DFT results

With r2SCAN, we obtain for HfTi$_{5}$N$_{4}$ (C2/m, no. 12) an enthalpy of formation of -1.60 eV per atom. With r²SCAN+rVV10, we obtain for GdV2O4 (I41/amd) an enthalpy of formation of -2.98 eV per atom. Calculations on SrY2Si3O10 (P-1) with r²SCAN+rVV10 yield an enthalpy of formation of -3.49 eV per atom. Calculations on SrCoGe$_{3}$ (I4mm, no. 107) with r²SCAN+rVV10 yield an enthalpy of formation of -0.38 eV per atom.